Calculated properties

FrRb2Ag3As2 in R-3m
functional: HSE06
V/N: 32.2 Å³ per atom

PbCdSnTe3 in Imm2
functional: HSE06
remark: doubtful: it includes the strain energy of another functional's geometry
heat of formation: -0.36 eV/atom

BaTiMnBi2O in Pmmm
functional: PBEsol
remark: doubtful: it relaxed to a cell whose proportions differ from the given one's by over 8%
magnetic moment per atom: 0.52 μ_B/atom

Ba2FeH6 in Fm-3m
functional: PET-OMat-S (machine-learned potential)
heat of formation: -0.47 eV/atom

Mn3Co in Pm-3m
functional: PBEsol
remark: doubtful
bulk modulus: 311 GPa

ordered Ge0.5Si2.5N4 in F-43m
functional: PBEsol
V/N: 8.5 Å³ per atom

Au4Zn3 in I4/mmm
functional: PBEsol
lowest Γ-point phonon frequency excluding acoustic modes (imaginary reported as negative): 41.90 cm^-1

MgTe (magnesium telluride) in Fm-3m
functional: PBEsol
Poisson's ratio (Voigt–Reuss–Hill average): 0.227
polycrystalline P-wave velocity: 4.401 km/s
transverse acoustic velocity vT in polycrystalline form: 2.617 km/s
elastic-constant Debye temperature TD: 292.1 K

LaCuSn in F-43m
functional: LDA
V/N: 23.7 Å³ per atom

Mg4HgSSe4 in R3m
functional: PET-OMat-S (machine-learned potential)
heat of formation: -1.06 eV/atom

Ba3Fe2PbO9 in P-3m1
functional: MN12-SX
remark: not the ground state
maximum site-projected spin moment: 3.712 Bohr magnetons

HfZr3I8 in R3m
functional: rev-vdW-DF2
calculated minimum direct energy gap: 0.509 eV